PBE gives the (001) surface of rock-salt ZrN in Fm-3m (20.5 Å film) an electronic DOS in a window of about ±0.2 eV centered on the Fermi energy of 0.348 states/eV per atom.

SevenNet-l3i5 (machine-learned potential) gives S substituting for Se in ZrTiCSe in R3m (1 in 7) a substitution energy E_sub of -0.64 eV.

r²SCAN predicts that the (100) surface of Sn2ZnO3 in C2/m (4.4 Å film) has an electron affinity of 3.80 eV.

PBE predicts that a trigonal cadmium tin telluride CdSn2Te3(10-10) slab in No. 164 (3.9 Å film) has an E_surf of 0.29 J/m^2.

PBEsol0 gives oxygen-site phosphorus (PO) in cubic antiperovskite Na3OCl (12.5% P) a total spin magnetic moment of the cell of 1 μ_B and a largest local magnetic moment (spin contribution) of 0.337 μ_B.

r²SCAN gives arsenic-site sulfur (SAs) (site 1 of 2) in orthorhombic In4PAs3 in No. 25 (1 in 12) (remark: doubtful: it includes the strain energy of another functional's geometry) a substitution energy E_sub of 0.21 eV.

optB86b-vdW gives the (010) surface of BaNCSCl in P21/m (4.6 Å film) an electron affinity of 2.43 eV.

In experiments on LiTaO3 (R3c), the density is 7450 kg/m³, or 7.45 g/cm³ (single crystal, trigonal 3m) and a = 5.152, c = 13.778 Å (stoichiometric composition). PBEsol predicts that ferroelectric LiTaO3 has a density of 7.442 g cm⁻³, an average distance from each atom to its closest neighbor of 1.945 angstrom, a length of lattice vector a of 5.144 angstrom, a unit cell dimension c of 13.78 angstrom and a mean interatomic distance between tantalum and its 6 nearest neighbouring atoms of 1.990 angstrom.

PBE predicts that a monoclinic hafnium titanium oxide HfTiO4(010) slab in No. 11 (3.6 Å film) has an ionization potential of 7.80 eV.

PBE predicts that ScInAl2O6 in R3 has a length of lattice vector a of 5.155 angstrom and a unit cell dimension c of 13.43 angstrom.

PBEsol gives a neutral Ti vacancy in TiSi in Cmmm (32-atom cell) an average nearest-neighbor outward relaxation at the defect site of -0.060 angstrom and a maximum host-atom displacement of 0.143 angstrom.

PBEsol gives a neutral native gallium interstitial (Ga_{i}) in trigonal indium gallium nitride InGaN2 in No. 156 (48-atom cell) (remark: doubtful: the moment doesn't fit the electron count, so bands are partly filled on this k-mesh) a total spin magnetic moment of the cell of 0.877 μ_B and a largest local magnetic moment (spin contribution) of 0.122 μ_B.

SCAN gives nitrogen-site carbon (CN) in spinel Ge3N4 (12.5% C) a calculated max. energy gap near EF of 0.862 eV and a calculated HOMO-LUMO gap of 0.000 eV.

PBE+D3(BJ) gives a neutral Ga interstitial in Ga2S2Te in I41md (30-atom cell) a calculated max. energy gap near EF of 0.928 eV and a calculated HOMO-LUMO gap of 0.000 eV.

r2SCAN+rVV10 predicts that orthorhombic tungsten molybdenum telluride WMoTe4 in No. 31 has a formation enthalpy of -0.20 eV/atom.

HSE06 gives a 2D sheet of MoTeSe a calculated electronic band gap of 0.00 eV.